Calculated properties

- orthorhombic SnNi5 (No. 65), (001) biaxial strain, ε = +1%: DFT-r2SCAN electronic density of states near the Fermi level (within about 0.2 eV) 1.385 states/eV per atom, E_strained − E_unstrained 1.361 meV atom⁻¹, mean in-plane normal stress in the tension-positive convention 1.753 GPa